Crystal & Space group & Theory & ε′(633 nm) & Im(ε) at 633 nm \\
\hline
CuPd$_{3}$SrB & P6/mmm & DFT-r2SCAN & -2.7 & 24 \\
Zr10MoBi5 & I422 & DFT-r2SCAN & 2.3 & 19 \\
RhNiHfMg & F$\bar{4}$3m & DFT-r2SCAN & 2.3 & 7.7 \\
IrLa$_{4}$AsS$_{2}$ & P2/m & r2SCAN+rVV10 & 10 & 4.4 \\